Calculated properties

CuI + N2O → CuOI + N2 (O transfer, gas phase)
functional: r2SCAN-D4//ωB97X-D3(BJ)
remark: the same calculation in ωB97M-V missed its lab check on activation energies; a far lower saddle may exist
transition-state enthalpy at 298 K (relative to the separated reactants, triplet path, step 2 of 2): 90.8 kJ/mol

gas-phase oxygen transfer Ir(EtCp)(CO) + N2O → IrO(EtCp)(CO) + N2
functional: PW6B95-D3(BJ)//ωB97X-D3(BJ)
remark: the same calculation in ωB97M-V missed its lab check on activation energies; strong spin-orbit coupling is left out; a far lower saddle may exist
transition-state enthalpy at 298 K (relative to the separated reactants, singlet path, step 2 of 2): -22.0 kJ/mol

the gas-phase ligand exchange Ru(acac)2(CO)2 + BH3 → RuH(acac)(CO)2 + BH2OC(CH3)(CHC(CH3)(O)), acac: acetylacetonate
functional: ωB97M-V//ωB97X-D3(BJ)
remark: not checked against measurements
transition-state enthalpy at 298 K (relative to the separated reactants, singlet path, step 2 of 2): -57.3 kJ/mol

gas-phase ligand exchange MoCp2Cl2 + AlH3 → MoHCpCl2 + AlH2Cp
functional: ωB97M-V//ωB97X-D3(BJ)
remark: not checked against measurements; a lower saddle may exist
transition-state enthalpy at 298 K (relative to the separated reactants, triplet path, step 1 of 2): 18.7 kJ/mol

gas-phase ligand exchange PtH(CH3)2Cp + AlH3 → PtH2(CH3)Cp + AlH2(CH3)
functional: ωB97M-V//ωB97X-D3(BJ)
remark: not checked against measurements
transition-state enthalpy at 298 K (relative to the separated reactants, singlet path, step 1 of 2): 31.9 kJ/mol

gas-phase formation of SiH2(NH2)2 and HI from SiH2INH2 and NH3 by protonolysis
functional: PW6B95-D3(BJ)//ωB97X-D3(BJ)
remark: the same calculation in ωB97M-V missed its lab check on activation energies; a lower saddle may exist
transition-state enthalpy at 298 K (relative to the separated reactants, singlet path, step 1 of 2): 34.3 kJ/mol

gas-phase ligand exchange via proton transfer PtCl2(CO)2 + CH3C(O)OH → Pt(CH3C(O)O)Cl(CO)2 + HCl
functional: r2SCAN-D4//ωB97X-D3(BJ)
remark: the same calculation in ωB97M-V missed its lab check on activation energies
transition-state enthalpy at 298 K (relative to the separated reactants, singlet path, step 1 of 2): 18.2 kJ/mol

gas-phase formation of Ta(NH2)2I3 and HI from Ta(NH2)I4 and NH3 by protonolysis
functional: PW6B95-D3(BJ)//ωB97X-D3(BJ)
remark: the same calculation in ωB97M-V missed its lab check on activation energies
transition-state enthalpy at 298 K (relative to the separated reactants, singlet path, step 1 of 2): 10.7 kJ/mol

gas-phase ligand exchange Ni(acac)2 + SiH3N(CH3)2 → Ni(N(CH3)2)(acac) + SiH3OC(CH3)(CHC(CH3)(O)), acac: acetylacetonate
functional: PW6B95-D3(BJ)//ωB97X-D3(BJ)
remark: not checked against measurements; a ground state's spin is unsure; a far lower saddle may exist
transition-state enthalpy at 298 K (relative to the separated reactants, triplet path, step 1 of 2): 42.7 kJ/mol

ligand exchange Cu(acac)2 + SiH2I2 → Cu(acac)I + SiH2IOC(CH3)(CHC(CH3)(O)) in the gas phase, acac: acetylacetonate
functional: PBE0-D3(BJ)//ωB97X-D3(BJ)
remark: not checked against measurements; part of the path wasn't followed, so the barrier may be higher
transition-state enthalpy at 298 K (relative to the separated reactants, doublet path): 28.3 kJ/mol

abstraction MoO2Cl2(g) + GeH3(g) → MoO2Cl(g) + GeH3Cl(g)
functional: ωB97M-V//ωB97X-D3(BJ)
remark: this method missed its lab check on activation energies; the saddle lies below the separated products; part of the path wasn't followed, so the barrier may be higher
transition-state enthalpy at 298 K (relative to the separated reactants, doublet path): -14.6 kJ/mol

gas-phase oxygen transfer Ru(cymene) + N2O → RuO(cymene) + N2, cymene: p-cymene
functional: PBE0-D3(BJ)//ωB97X-D3(BJ) (ωB97X-V for some structures)
remark: the same calculation in ωB97M-V missed its lab check on activation energies; a far lower saddle may exist
transition-state enthalpy at 298 K (relative to the separated reactants, triplet path, step 2 of 2): -72.3 kJ/mol

ligand-exchange pathway from ScCl3 + SiF4 to ScCl2F + SiClF3 in the gas phase
functional: PW6B95-D3(BJ)//ωB97X-D3(BJ)
remark: not checked against measurements; the saddle lies below the separated products; part of the path wasn't followed, so the barrier may be higher
transition-state enthalpy at 298 K (relative to the separated reactants, singlet path): 2.4 kJ/mol

gas-phase ligand exchange Rh(EtCp)(CO)2 + AlCl3 → RhCl(CO)2 + Al(EtCp)Cl2
functional: r2SCAN-D4//ωB97X-D3(BJ)
remark: not checked against measurements
transition-state enthalpy at 298 K (relative to the separated reactants, singlet path, step 1 of 2): 12.2 kJ/mol

gas-phase formation of Pt(OH)2F4 and HF from Pt(OH)F5 and H2O by protonolysis
functional: PW6B95-D3(BJ)//ωB97X-D3(BJ)
remark: the same calculation in ωB97M-V missed its lab check on activation energies; strong spin-orbit coupling is left out
transition-state enthalpy at 298 K (relative to the separated reactants, triplet path, step 2 of 2): 42.5 kJ/mol

gas-phase ligand exchange Sc(acac)3 + BH3 → ScH(acac)2 + BH2OC(CH3)(CHC(CH3)(O)), acac: acetylacetonate
functional: PW6B95-D3(BJ)//ωB97X-D3(BJ)
remark: not checked against measurements
transition-state enthalpy at 298 K (relative to the separated reactants, singlet path, step 2 of 2): 90.0 kJ/mol

the gas-phase ligand exchange Ni(CH2CHCH2)Cp + SiH2I2 → NiCpI + SiH2ICH2CHCH2
functional: ωB97M-V//ωB97X-D3(BJ)
remark: not checked against measurements; part of the path wasn't followed, so the barrier may be higher
transition-state enthalpy at 298 K (relative to the separated reactants, singlet path, step 2 of 2): 63.9 kJ/mol

ligand-exchange pathway from Ta(CH3)3Cl2 + Ga(CH3)3 to Ta(CH3)4Cl + Ga(CH3)2Cl in the gas phase
functional: ωB97M-V//ωB97X-D3(BJ)
remark: not checked against measurements; a lower saddle may exist
transition-state enthalpy at 298 K (relative to the separated reactants, singlet path, step 1 of 2): 6.0 kJ/mol

gas-phase ligand exchange NbH3Cp2 + AlH3 → NbH4Cp + AlH2Cp
functional: PBE0-D3(BJ)//ωB97X-D3(BJ)
remark: not checked against measurements
transition-state enthalpy at 298 K (relative to the separated reactants, singlet path, step 1 of 2): 59.7 kJ/mol

ligand-exchange pathway from ScBr3 + SiF4 to ScBr2F + SiBrF3 in the gas phase
functional: CCSD(T)//ωB97X-D3(BJ)
remark: not checked against measurements; the saddle lies below the separated products; part of the path wasn't followed, so the barrier may be higher; its basis overbinds saddles with such heavy atoms, so the barrier is probably too low
transition-state enthalpy at 298 K (relative to the separated reactants, singlet path): 14.7 kJ/mol

ligand-exchange pathway from MoO2I2 + TiCl4 to MoO2ClI + TiCl3I in the gas phase
functional: r2SCAN-D4//ωB97X-D3(BJ)
remark: not checked against measurements
transition-state enthalpy at 298 K (relative to the separated reactants, singlet path, step 1 of 2): 23.9 kJ/mol

the gas-phase oxidative addition Ir(C2H4)Cp + CH4 → IrH(C2H4)(CH3)Cp
functional: ωB97M-V//ωB97X-D3(BJ)
remark: this method missed its lab check on activation energies
transition-state enthalpy at 298 K (relative to the separated reactants, singlet path, step 2 of 2): -31.7 kJ/mol

ligand-exchange pathway from InF3 + SiCl4 to InClF2 + SiCl3F in the gas phase
functional: CCSD(T)//ωB97X-D3(BJ)
remark: not checked against measurements; part of the path wasn't followed, so the barrier may be higher; its basis overbinds saddles with such heavy atoms, so the barrier is probably too low
transition-state enthalpy at 298 K (relative to the separated reactants, singlet path): -23.7 kJ/mol

the gas-phase reaction RuCp2 + Si(OH)(OSiH3)3 → RuCp(OH) + Si(OSiH3)3(cyclo[CHCHCHCHCH]), second reactant: a molecular model of a lone silanol; surface modeled: silica
functional: PBE0-D3(BJ)//ωB97X-D3(BJ)
remark: not checked against measurements; another of the model's groups binds in the highest saddle, which may lie too low
transition-state enthalpy at 298 K (relative to the separated reactants, singlet path, step 2 of 2): 263.9 kJ/mol